HSE06//r2SCAN+rVV10 run on rearranged form of fluorinated monoclinic HfO2(-111), with F, after replacing 2.3 O per nm² by 2 F each, reaction O(surface) + F2(g) → 2 F(surface) + 1/2 O2(g), 1.31 nm² cell (remark: not checked against measurements; a rebuilt layer, which a real surface needn't reach) finished: avg. reaction energy, zero to current coverage = -4.48 eV
rev-vdW-DF2//r2SCAN+rVV10 run on molybdenum (110) surface, bare before adsorption, with 10.7 × 10¹⁴ S atoms/cm² adsorbed, reaction 1/2 S2(g) → S(surface), periodic surface cell, 0.84 nm² in area (remark: r2SCAN+rVV10 missed its lab check) finished: avg. reaction energy, zero to current coverage = -3.11 eV, mean ΔE_rxn from 7.2 nm⁻² up to this coverage = -2.07 eV